We ran r2SCAN meta-GGA on the AuNb(101) surface [P4/nmm] and found that its work function is 4.18 eV. We ran r2SCAN meta-GGA on the MnZrSi(112) surface [Pnma] and found that its work function is 4.13 eV. We ran r2SCAN meta-GGA on the Ga3OsY2(21-30) surface [P6_3/mmc] and found that its work function is 3.52 eV. When the tetragonal PtO(210) surface is calculated with r2SCAN+rVV10, the work function is 5.83 eV.